First-principles data

hexagonal La2CuNiSb2 [P-6m2, #187] | PBEsol+DMFT | largest lasting moment of a d shell in the paramagnet: 0.069 μB | largest instantaneous moment of a d shell: 0.974 μB | mass enhancement of the quasiparticles: 1.088
tetragonal AgRbK2OI2 [I4mm, #107] | N12 | formation energy: -0.97 eV/atom
rhombohedral BaLa2Pt [R3m, #160], lattice parameters set to BaLa2Co values | MACE-MPA-0 (machine-learned potential) (remark: without LO-TO splitting) | highest zone-center phonon: 114 cm-1
rhombohedral Al5P3Bi2 [R3m, #160] | DFT-r2SCAN | density of states within about 0.2 eV of the Fermi level: 0.066 states/eV per atom